Compound	Symmetry	Theory	Remark	Result
AlBa₃HO₄	Pnma, #62	DFT-r2SCAN	-	∂Eg/∂p -2.1 meV/GPa; calculated band gap volume deformation potential 0.15 eV; calculated slope of the minimum direct gap vs. ln(V/V0) 0.64 eV; bulk modulus 71.2 GPa
BiCa₂Cs₂Sb	P4mm, #99	r2SCAN+rVV10	-	∂Eg/∂p 207 meV/GPa; calculated band gap volume deformation potential -3.93 eV; calculated slope of the minimum direct gap vs. ln(V/V0) -3.63 eV; bulk modulus 19.0 GPa
MnMgBaS₃	Cmcm, #63	DFT-r2SCAN	-	∂Eg/∂p -43.6 meV/GPa; calculated band gap volume deformation potential 2.19 eV; calculated slope of the minimum direct gap vs. ln(V/V0) 1.78 eV; log-log slope of magnetic moment versus volume 0.10; bulk modulus 50.2 GPa
MgMnTe2	R3m	r2SCAN+rVV10	-	∂Eg/∂p -51.8 meV/GPa; calculated band gap volume deformation potential 2.10 eV; calculated slope of the minimum direct gap vs. ln(V/V0) 1.72 eV; log-log slope of magnetic moment versus volume 0.14; bulk modulus 40.6 GPa
AgGaP2Se6	P-31c	r2SCAN+rVV10	-	∂Eg/∂p -34.4 meV/GPa; calculated band gap volume deformation potential 0.87 eV; calculated slope of the minimum direct gap vs. ln(V/V0) 1.04 eV; bulk modulus 25.3 GPa
ZrInAuS₃	Cmcm, #63	DFT-r2SCAN	-	∂Eg/∂p -14.7 meV/GPa; calculated band gap volume deformation potential 0.82 eV; calculated slope of the minimum direct gap vs. ln(V/V0) 3.91 eV; bulk modulus 55.4 GPa
MoF₄	P1, #1	r2SCAN+U+rVV10	-	∂Eg/∂p 1.8 meV/GPa; calculated band gap volume deformation potential -0.06 eV; calculated slope of the minimum direct gap vs. ln(V/V0) -0.21 eV; log-log slope of magnetic moment versus volume 0.04; bulk modulus 32.5 GPa
HfPdKF₇	Pnna, #52	DFT-r2SCAN	-	∂Eg/∂p 1.8 meV/GPa; calculated band gap volume deformation potential -0.08 eV; calculated slope of the minimum direct gap vs. ln(V/V0) -0.08 eV; log-log slope of magnetic moment versus volume -0.01; bulk modulus 42.0 GPa
OsNd₂NaO₆	P2₁/c, #14	DFT-r2SCAN	4f levels left out; 4f moments left out	∂Eg/∂p -12.4 meV/GPa; calculated band gap volume deformation potential 1.55 eV; calculated slope of the minimum direct gap vs. ln(V/V0) 1.95 eV; log-log slope of magnetic moment versus volume 0.08; bulk modulus 125 GPa
MoSnSr₂O₆	P2₁/c, #14	DFT-r2SCAN	-	∂Eg/∂p -5.8 meV/GPa; calculated band gap volume deformation potential 0.99 eV; calculated slope of the minimum direct gap vs. ln(V/V0) 0.99 eV; log-log slope of magnetic moment versus volume 0.08; bulk modulus 169 GPa
Ti2VO6	Pnnm	r2SCAN+U	-	∂Eg/∂p -9.7 meV/GPa; calculated band gap volume deformation potential 1.48 eV; calculated slope of the minimum direct gap vs. ln(V/V0) 0.92 eV; log-log slope of magnetic moment versus volume 0.34; bulk modulus 153 GPa
NiCs₂P₂S₆	P2₁/c, #14	r2SCAN+rVV10	-	∂Eg/∂p -23.0 meV/GPa; calculated band gap volume deformation potential 0.47 eV; calculated slope of the minimum direct gap vs. ln(V/V0) 0.42 eV; log-log slope of magnetic moment versus volume -0.01; bulk modulus 20.4 GPa